With DFT-PBEsol, we obtain for the neutral arsenic vacancy in a sheet of As<sub>2</sub>Se<sub>3</sub> (arsenic selenide) (30-atom host supercell, As-rich regime) a defect formation energy of 1.28 eV.
Calculations on the neutral selenium vacancy (4-fold site) in BaFe<sub>2</sub>Se<sub>3</sub> (space group Cmcm) (24-atom supercell) with DFT-PBEsol (remark: doubtful) yield a density of states within about 0.4 eV of the Fermi level of 0.695 states/eV per atom, a spin polarisation near the Fermi level of 2.03 %, a net spin moment of the cell of 5.304 μB and a largest spin moment on one atom of 2.299 μB.
Calculations on a (10-10) slab of TiPdGe (space group P-62m) (18.9 Å slab) with DFT-PBE yield a density of states within about 0.2 eV of the Fermi level of 0.505 states/eV per atom.
Calculations on Ru<sub>3</sub>IrO<sub>8</sub> (space group P2/m) with DFT (r2SCAN) yield an energy of formation of -1.16 eV/atom.